1. pristine TiN(100), reaction [C4H10O3Si]H* + Ru(EtCp)2 → [C4H10O3Si]Ru(EtCp)* + EtCpH (Ru(EtCp)2 = bis(ethylcyclopentadienyl)ruthenium) at a full inhibitor layer of butyltrihydroxysilane (bound by Si(nBu)(OH)3 → SiC4H11O3* + ½ H2; 5.6 per nm²), less one molecule per cell,, 1.78 nm² supercell, gas pressure 10 Pa: transition-state theory on r²SCAN+rVV10 (remark: not checked against measurements; from a constrained structure, not a true saddle; with estimated vibrations) Arrhenius activation energy of the reaction from the adsorbed state (250 °C) 5.94 eV, log10 of the prefactor of the reaction from the adsorbed state in s⁻¹ (250 °C) 13.5, log10 of the rate constant of the reaction from the adsorbed state in s⁻¹ (250 °C) -43.7, log10 of the reaction probability per collision (250 °C) -56.7